Simulation summary

r2SCAN predicts that TmAu₃Al₇ (R3̄c) has a tensile strain at the peak stress of 12 % and an ideal tensile strength along c of 17.9 GPa.

r2SCAN gives HfMnFe₄ (F4̄3m) a tensile strain at the peak stress of 36 % and an ideal tensile strength along a cube axis of 26.38 GPa.